Simulation summary

Formula; Space group; Case; Theory; Remark; Electron band mass [m₀]
ordered In0.5Al0.5Se0.5S0.5; Pnma; -; r²SCAN+rVV10; -; 0.25
BaCaOSb2Sr2; I4mm; -; HLE16; -; 0.37
ordered Sn0.5Ge0.5SSe; Cm; 2D sheet, 2-layer stack; LDA; doubtful; 0.32
ordered Mg0.5Cd0.5Te0.5S0.5; Cm; -; GLLB-SC; -; 0.21
Ag2PbBr4; C2/m; -; HSE06; -; 0.47
NaAg2PS4; I-42m; -; HSE06; -; 0.27
K2PbSn2Se4; C2/m; -; PBEsol; doubtful; 0.26
Bi3GaS3Se3; Pm; -; rev-vdW-DF2; -; 0.37